First-principles data

[r²SCAN] monoclinic TiTaGe2Si2 (space group C2, no. 5): density of states within about 0.4 eV of the Fermi energy = 0.292 states/eV per atom
[GGA-PBE] trigonal GeSi3C3Sn (space group P3m1, no. 156), neutral Si-site vacancy (site 3 of 3), calculated in a cell of 32 atoms: density of states within about 0.4 eV of the Fermi energy = 0.169 states/eV per atom
[GGA-PBEsol] TaWS3Se, Br substituting for Se in a sheet, 16.7% Br doping: density of states within about 0.4 eV of the Fermi energy = 0.404 states/eV per atom
[WC] monoclinic HfZr2Ti2N5 (space group C2/m, no. 12), Ta substituting for Zr, 25% Ta doping: density of states within about 0.4 eV of the Fermi energy = 0.403 states/eV per atom